{"compound": "rutile-type SiO₂", "system": "+2.25% shear strain between [110] and [001]", "method": "BKS (force field)", "elastic strain energy [meV atom⁻¹]": 3.317, "shear stress σ_s [GPa]": 6.198}